First-principles data

We ran r²SCAN+rVV10 on a neutral Pt vacancy (site 4 of 4) in HfMn2Pt9 (P4/mmm) (24-atom cell) and found that its electronic DOS in a window of about ±0.4 eV centered on the Fermi energy is 0.631 states/eV per atom, its spin polarization ratio near the Fermi energy is 15.99 %, its net spin magnetic moment per cell is 18.13 μ_B and its highest spin magnetic moment among all atomic sites is 4.210 μ_B.
We ran HSE12s+SOC on the (001) surface of PtNiZn3 (C2/c) (8.6 Å film) (remark: doubtful: it includes the strain energy of another functional's geometry) and found that its surface energy is 1.28 J/m².
We ran r²SCAN on Hf4Zr2MnZn5 (Cm, #8) and found that its electronic DOS in a window of about ±0.4 eV centered on the Fermi energy is 0.459 states/eV per atom and its formation energy referenced to the Immm phases of Zr6MnZn5 and Hf6MnZn5 is 1.850 meV/atom.
We ran LDA (VWN) on a neutral iridium monovacancy (V_{Ir}) in Y2IrNi (Fm-3m, #225) (32 atoms/cell) and found that its electronic DOS in a window of about ±0.4 eV centered on the Fermi energy is 0.572 states/eV per atom.